Calculations on Hg-site In (In_Hg) (next to 1 S, 1 Se and 2 Te) in triclinic Hg₄SSe₂Te (P1, no. 1) (1-in-16 replacement) with r2SCAN meta-GGA yield an a of 4.421 Å, a b-axis lattice constant of 7.619 Å, a lattice parameter c of 7.642 Å, a mean dopant–neighbour distance over the 4 closest atoms of 2.685 Å and a relative variation of the volume per atom of 0.937 %. Calculations on the (110) face of cubic Mg-Zr-Co compound MgZrCo₂ (Fm-3m, no. 225) (8.6 Å slab) with r2SCAN meta-GGA yield a mean density of states in a window of roughly ±0.2 eV centred on E_F of 0.684 states/eV per atom.